hybrid DFT (HSE06) predicts that the (10-10) surface of Nb2Mn3Al (P63/mmc) (12.5 Å film) (remark: doubtful: it includes the strain energy of another functional's geometry) has a surface formation energy of 2.32 J m⁻².